{"formula": "Zr2CuSb3", "sg": "P-4m2", "case": "(001)-oriented surface", "xc": "PET-MAD, on structures that it relaxed and DFT didn't", "remark": "on (001), nearest to Zr", "dissociative adsorption barrier of gas-phase H2 (MLIP, on MLIP-relaxed structures) [eV]": 0.91, "activation energy for H2* dissociation (ML potential energies and geometries) [eV]": 1.15, "transition-state energy ETS for dissociative adsorption of H2 (ML force field for both relaxation and energies) [eV]": 0.91}
{"formula": "Mn10RhPd33I2", "sg": "Amm2", "case": "(001)-oriented surface", "xc": "PET-MAD, on structures that it relaxed and DFT didn't", "remark": "on the second side of (001), next to Pd", "dissociative adsorption barrier of gas-phase H2 (MLIP, on MLIP-relaxed structures) [eV]": 1.46, "transition-state energy ETS for dissociative adsorption of H2 (ML force field for both relaxation and energies) [eV]": 1.46}
{"formula": "AgCu2O4", "sg": "C2/m", "case": "(100)-oriented surface", "xc": "PET-MAD, on structures that it relaxed and DFT didn't", "remark": "on (100), nearest to O", "dissociative adsorption barrier of gas-phase H2 (MLIP, on MLIP-relaxed structures) [eV]": 1.11, "transition-state energy ETS for dissociative adsorption of H2 (ML force field for both relaxation and energies) [eV]": 1.11}
{"formula": "ZrNiH3", "sg": "Cmcm", "case": "(021) surface", "xc": "PET-MAD, on structures that it relaxed and DFT didn't", "remark": "on (021), with the saddle 0.04 eV below the gas", "dissociative adsorption barrier of gas-phase H2 (MLIP, on MLIP-relaxed structures) [eV]": 0.00}
{"formula": "NaMo2O5", "sg": "C2/m", "case": "(100)-oriented surface", "xc": "PET-MAD, on structures that it relaxed and DFT didn't", "remark": "on (100), next to Na and O", "dissociative adsorption barrier of gas-phase H2 (MLIP, on MLIP-relaxed structures) [eV]": 1.35, "transition-state energy ETS for dissociative adsorption of H2 (ML force field for both relaxation and energies) [eV]": 1.35}
{"formula": "CuAsTe", "sg": "Pnma", "case": "(100) surface", "xc": "PET-MAD, on structures that it relaxed and DFT didn't", "remark": "on (100), next to Cu and Te", "dissociative adsorption barrier of gas-phase H2 (MLIP, on MLIP-relaxed structures) [eV]": 1.35, "activation energy for H2* dissociation (ML potential energies and geometries) [eV]": 1.41, "transition-state energy ETS for dissociative adsorption of H2 (ML force field for both relaxation and energies) [eV]": 1.35, "E_ads(dissociated H2, adjacent fragments, MLIP//MLIP) [eV]": 1.32}
{"formula": "W6TeBr3Cl7", "sg": "R32", "case": "(01-12)-oriented surface", "xc": "PET-MAD, on structures that it relaxed and DFT didn't", "remark": "on the second side of (01−12), next to W", "dissociative adsorption barrier of gas-phase H2 (MLIP, on MLIP-relaxed structures) [eV]": 1.20, "activation energy for H2* dissociation (ML potential energies and geometries) [eV]": 1.54, "transition-state energy ETS for dissociative adsorption of H2 (ML force field for both relaxation and energies) [eV]": 1.20, "E_ads(dissociated H2, adjacent fragments, MLIP//MLIP) [eV]": 0.94}
{"formula": "Ti3Re2AuHg", "sg": "Cmmm", "case": "(010)-oriented surface", "xc": "PET-MAD, on structures that it relaxed and DFT didn't", "remark": "on (010), nearest to Au", "dissociative adsorption barrier of gas-phase H2 (MLIP, on MLIP-relaxed structures) [eV]": 0.76, "transition-state energy ETS for dissociative adsorption of H2 (ML force field for both relaxation and energies) [eV]": 0.76}
{"formula": "PtZn3", "sg": "I4/mmm", "case": "(112)-oriented surface", "xc": "PET-MAD, on structures that it relaxed and DFT didn't", "remark": "on (112), next to Pt", "dissociative adsorption barrier of gas-phase H2 (MLIP, on MLIP-relaxed structures) [eV]": 0.26, "transition-state energy ETS for dissociative adsorption of H2 (ML force field for both relaxation and energies) [eV]": 0.26, "E_ads(dissociated H2, adjacent fragments, MLIP//MLIP) [eV]": -0.14}
{"formula": "NiZn5As4", "sg": "P-42m", "case": "(111) surface", "xc": "PET-MAD, on structures that it relaxed and DFT didn't", "remark": "on the NiZn3 side of (111), next to Ni", "dissociative adsorption barrier of gas-phase H2 (MLIP, on MLIP-relaxed structures) [eV]": 0.78, "transition-state energy ETS for dissociative adsorption of H2 (ML force field for both relaxation and energies) [eV]": 0.78}
{"formula": "Ti2Al2C", "sg": "P-3m1", "case": "(0001)-oriented surface", "xc": "PET-MAD, on structures that it relaxed and DFT didn't", "remark": "on (0001), nearest to Al", "dissociative adsorption barrier of gas-phase H2 (MLIP, on MLIP-relaxed structures) [eV]": 0.71, "transition-state energy ETS for dissociative adsorption of H2 (ML force field for both relaxation and energies) [eV]": 0.71}
{"formula": "Co3CuGe4", "sg": "R3", "case": "(01-12) surface", "xc": "PET-MAD, on structures that it relaxed and DFT didn't", "remark": "on the second side of (01−12), next to Co", "dissociative adsorption barrier of gas-phase H2 (MLIP, on MLIP-relaxed structures) [eV]": 0.09}